Calculated properties

When Y3Ni2IrAl3 (P-62m) is calculated with r²SCAN, the bulk modulus is 104 GPa.

When a 4H-SiC channel with a La0.7Al0.3O1.5 dielectric is calculated with r2SCAN with hybrid band edges (remark: a learned potential made the glass; this method failed a lab check: barrier for electrons), the electron barrier is 0.411 eV.

When the interface between Ca and Si(001) is calculated with r²SCAN, the interface energy is -0.514 J/m².

We ran r²SCAN on Ni6 W1 Zr1 (P-6m2, no. 187) and found that its formation energy is -0.22 eV per atom.

When a cubic ZnS(100)/tetragonal Ag2ZnSnS4(001) junction is calculated with r2SCAN+rVV10, the work of separation is 1.21 J/m², the shortest distance across is 2.43 Å and the interface dipole is 1.13 eV.

We ran HSE06 + spin-orbit coupling on the GaAs1−xPx (x = 0.5)/AlP heterojunction, strained to GaAs (001) and found that its electron barrier from the first layer into the second is -0.611 eV, its hole barrier from the first layer into the second is 0.763 eV, its calculated first layer's gap is 1.73 eV and its calculated second layer's gap is 1.89 eV.

We ran r2SCAN+rVV10 on Cr(110)/X2 oxyorthosilicate-structured Y2SiO5(−111) (remark: this method failed a lab check: a work of adhesion's change between two substrates) and found that its work of separation is 1.61 J/m², its work of adhesion (at most twice the metal's surface energy) is 1.61 J/m² and its contact angle is 119 degrees.

We ran r2SCAN+rVV10 on Al1 Ti6 Zn1 (Fm-3m, no. 225) (partner: MgO(001), face: (0 0 1)) and found that its work of adhesion to MgO(001) by r2SCAN+rVV10 is 2.33 J/m².